Calculated properties

compound & space group & system & theory & remark & surface energy per unit area [J m⁻²] \\
\hline
rhombohedral La2Rh(11-20) slab & R-3m, rhombohedral & film thickness 8.5 Å & r²SCAN+SOC & doubtful: it includes the strain energy of another functional's geometry & 0.94 \\